{"formula": "pristine Rh(111)", "case": "surface Rh atom (bonded to 9 Rh, and to C of the adsorbate; 0.1 Å above the adsorbate-free surface's top heavy atom; one of 3 alike) beside intact adsorbed CO, coverage 1.01 × 10¹⁴ cm⁻²", "xc": "r²SCAN+rVV10", "smallest bonded Rh–Rh distance [Å]": 2.65, "longest Rh-Rh bond distance [Å]": 2.75, "bond length between surface Rh and adsorbate C [Å]": 2.06}
{"formula": "Al(acac) adsorbed on Ir(111)", "case": "acac: acetylacetonate", "xc": "rev-vdW-DF2", "net charge of the adsorbed species by Bader analysis [e]": 1.34, "adsorption-induced work function shift Δφ for a surface area of 1.03 nm² per adsorbate [eV]": -1.56, "upper end of the adsorbate's harmonic vibrational spectrum [cm-1]": 3121}
{"formula": "diffusion of the interstitial O along the Σ3 (111)[1-10] symmetric tilt grain boundary in CsCl-type IrAl", "xc": "r2SCAN", "remark": "not checked against measurements", "diffusion barrier along [11̄0] [eV]": 0.57, "diffusion barrier along [112̄] [eV]": 0.57, "lowest activation energy for migration along the boundary minus that in the bulk [eV]": 0.31, "migration barrier in the easiest direction minus the bulk's, plus the segregation energy [eV]": -2.23}
{"formula": "a-InGaZnO₄ (cooling rate 3 K/ps)", "case": "Zn atom (with a share of the trapped electrons; neighbours O at 2.07, 2.12 and 2.16 Å; nearest metal Ga at 2.61 Å; 1.68 Å from the defect) at an O vacancy holding one H (charge -1; as H on metal; the missing O was bonded to 2 Ga and 1 Zn; nearest metals Ga at 1.6 Å, Zn at 1.7 Å, Ga at 2.1 Å, Ga at 3.1 Å and Zn at 3.5 Å)", "xc": "r2SCAN", "remark": "a learned potential made the glass; it may ionize in a larger cell; metals trap two of the electrons, and in HSE06 such forms are almost never as stable as charge +1", "defect-induced increase in the s-electron population of the atom's sphere": 0.05}
{"formula": "Si–O bond cleavage in Si(OH)₃-OGe(OH)₃ (a cluster model of SiGe oxide) by HF in aqueous solution", "case": "associative pathway, 3 additional explicit waters, etchant concentration 1 mol/L", "xc": "r²SCAN-D4/SMD//B3LYP-D4", "remark": "this method missed its lab check; the change with temperature is unreliable", "log₁₀(k_TST/s⁻¹) per bond (80 °C, [etchant] = 1 M)": 5.0}
{"formula": "Pbca HfO₂ doped with Ta on 12.5% of cation sites, charge-compensated by vacancies on 3.12% of cation sites", "case": "zero pressure, one Hf₂₇Ta₄O₆₄ SQS", "xc": "LDA", "remark": "not checked against measurements", "shortest edge length of the pseudo-cubic unit cell [Å]": 4.927, "bpc (apc ≤ bpc ≤ cpc) [Å]": 4.992, "length of the longest pseudocubic cell edge [Å]": 5.161}
{"formula": "gas-phase bond fission of MoSF₄ yielding MoSF₃ + F", "xc": "r²SCAN-D4//ωB97X-D3(BJ)", "remark": "not checked against measurements", "bond dissociation energy D_0 [eV]": 4.74}
{"formula": "aqueous oxidation of the Si-Si bond of SiH2(OH)-SiH2PH2 (a cluster model of phosphorus-doped silicon) by peracetic acid", "case": "1 M etchant, +3 explicit H2O, multi-step oxidation", "xc": "r²SCAN-D4/SMD//B3LYP-D4", "remark": "this method missed its lab check; the change with temperature is unreliable", "log₁₀(k_TST/s⁻¹) per bond (80 °C, [etchant] = 1 M)": 2.4}
{"formula": "tungsten", "sg": "Im3̄m", "case": "1/2[11̄1](110) slip, biaxially compressed by 2% in the plane", "xc": "PBEsol on r²SCAN geometries", "remark": "not checked against measurements", "unstable SFE with out-of-plane relaxation only [mJ/m²]": 1751}
{"formula": "gaseous H3PO4⁺", "case": "doublet, cation of: phosphoric acid", "xc": "ωB97X-D3(BJ)", "ZPE [eV]": 1.299, "lowest harmonic vibrational frequency [cm-1]": 187, "maximum harmonic vibrational wavenumber [cm-1]": 3788}
{"formula": "3C-silicon carbide", "case": "Fe interstitial defect, neutral charge state, spin magnetic moment 2 μB", "xc": "PBEsol (partly with r²SCAN force constants) + T-matrix and Boltzmann transport", "remark": "the same calculation in r2SCAN missed its lab check; leaves out scattering by the defect's spin or reorientation; may not be converged in the phonon mesh; rough, as it's largely extrapolated to long waves; from a small supercell, whose images affect the defect strongly; the force constants are rough", "κL at 300 K with 1 × 10²¹ defects/cm³ [W/(m K)]": 75.7}
{"formula": "solid Al(C9H19N2)2Cl (C9H19N2 has SMILES CCC(=NC(C)C)[N-]C(C)C)", "case": "molecular crystal, space group C2/c, 2 formula units per primitive cell", "xc": "r²SCAN-D4//rev-vdW-DF2", "remark": "the same calculation in rev-vdW-DF2 missed its lab check on differences between like compounds", "electronic sublimation energy (no vibrational corrections) [kJ mol⁻¹]": 119.0, "estimated sublimation enthalpy ΔH_sub at 298 K (static ΔE_sub − 2RT) [kJ mol⁻¹]": 114.0, "van der Waals (D4) contribution to the static-lattice sublimation energy [kJ mol⁻¹]": 80.1}
{"formula": "silver", "sg": "Fm3̄m", "case": "substitutional Si", "xc": "r2SCAN", "defect relaxation volume (216-site supercell) [Å3]": -2.5, "minimum interatomic distance between the defect atom and Ag [Å]": 2.88, "Q_Bader(Si), defect atom [e]": -0.01}
{"formula": "an isolated pair of neutral B and Co atoms", "case": "lowest electronic state found, the interaction energy over the bare nuclei's repulsion", "xc": "scalar-relativistic r²SCAN", "remark": "not checked against measurements; r2SCAN's free Co atom has a configuration that isn't the lowest in CCSD(T)", "screening function φ(1.2 Å)": 0.00123, "screening function φ(1.3 Å)": -0.000376, "screening function φ(1.4 Å)": -0.00155}
{"formula": "P21/c monoclinic phase of HfO₂ with Er dopants at 12.5% of cation sites and charge-neutralizing O vacancies at 3.12% of sites", "case": "zero pressure, one Hf₂₈Er₄O₆₂ SQS", "xc": "r²SCAN+rVV10", "remark": "not checked against measurements", "energy referenced to the polar Pca21 structure [meV per formula unit]": -20.5}
{"formula": "product complex for WF₆ + Si(NH₂)₃ → WF₅ + SiF(NH₂)₃ in the gas phase", "case": "doublet; second reactant: a molecular model of a K centre, which is a threefold Si with an unpaired electron; surface modeled: silicon nitride", "xc": "ωB97X-D3(BJ)", "r_W–F (bond cleaved in the reaction) [Å]": 3.78, "tungsten-fluorine bond order from Mayer analysis for the bond that the reaction breaks": 0.00, "Si-F bond distance (bond that forms during the reaction) [Å]": 1.59, "Mayer bond index of the Si-F bond that the reaction creates": 1.16}
{"formula": "Σ17(410)[001] STGB in rocksalt HfN", "xc": "RPBE", "remark": "not checked against measurements", "work of separation, W_sep [J m⁻²]": 1.37}
{"formula": "bare wurtzite ZnO(10-10)", "case": "etch step *OH + *OH → *O + H2O(g) (H2O forming from OH and a neighbouring OH; once the site has reacted with 2 HCl), 1.34 nm² cell", "xc": "r²SCAN+rVV10", "remark": "not checked against measurements; the initial surface may have a lower form", "ΔE_rxn (to separated products) [eV]": 2.33, "ΔE_rxn before desorption of the products [eV]": 1.04}
{"formula": "bare α-Al2O3(0001)", "case": "recoil ejection of Al from the surface, momentum imparted along the outward normal to Al lying 1.01 Å below the uppermost atom and held to the surface by 6 Al-O bonds, 1.37 nm² surface cell at 0 K", "xc": "RPBE on r²SCAN geometries", "remark": "not checked against measurements", "single-point removal energy of neutral Al with no geometry optimization [eV]": 14.77}
{"formula": "amorphous InGaO_x (In/Ga = 1/5)", "case": "O atom (bonded to 3 Ga; 3.94 Å from the defect) at an O vacancy (charge +2; the missing O was bonded to 4 Ga; nearest metals Ga at 2.2 Å, Ga at 2.2 Å, Ga at 2.5 Å, Ga at 2.7 Å and Ga at 3.5 Å)", "xc": "HSE06 on r²SCAN geometries", "remark": "such values missed their lab check; a learned potential made the glass", "¹⁷O C_Q [MHz]": 4.66}
{"formula": "surface reaction SiH₄_ads + F_ads → SiH₃_ads + HF_ads on Si-terminated C54-TiSi₂(111)", "xc": "rev-vdW-DF2", "remark": "the barrier may be far too high, as the path may not begin at the reactant's lowest pose", "silicon-hydrogen distance in the activated complex (bond being broken) [Å]": 1.83, "forming H-F bond distance at the TS [Å]": 1.30, "magnitude of the TS imaginary frequency with the slab atoms held fixed [cm-1]": 1126, "q_Bader(ads) at the TS [e]": -0.68, "zero-point energy contribution to the forward activation barrier [eV]": -0.10}
{"formula": "loss of one I atom from adsorbed SiCl₂I₂ to the surface, forming SiCl₂I* and I*, on Si-terminated Mo₃Si(110)", "xc": "optB88-vdW//rev-vdW-DF2", "remark": "the same calculation in rev-vdW-DF2 missed its lab check; the barrier may be too low, as DFT didn't follow the whole path; the saddle is mainly another motion than the bond's breaking", "energy barrier for the surface reaction from the adsorbed initial state [eV]": 0.29, "transition-state energy referenced to the vapor-phase reactant [eV]": -1.87}
{"formula": "amorphous multicomponent oxide with In, Ga and Zn cations in a mole ratio of 1:3:6", "case": "In atom (bonded to 5 O; 3.85 Å from the defect) at an O vacancy (charge +2; the missing O was bonded to 1 Ga and 3 Zn; nearest metals Zn at 2.2 Å, Ga at 2.5 Å, Zn at 2.6 Å, Zn at 2.7 Å and Zn at 3.4 Å)", "xc": "HSE06 on r²SCAN geometries", "remark": "such values missed their lab check, which had only other elements; a learned potential made the glass; the sign means little, as η is near 1", "quadrupole coupling constant C_Q of ¹¹⁵In [MHz]": 209}
{"formula": "antiferrodistortive strontium titanate", "case": "Zn atom occupying a Ti lattice site, charge -2, atom: Ti with 6 O at 1.83 to 2.03 Å, 3.9 Å from the defect", "xc": "HSE06 ΔSCF on r²SCAN geometries", "remark": "such values missed their lab check, which had only other elements", "EB(Ti 2p) − EB(Ti 2p, perfect crystal) [eV]": -0.26}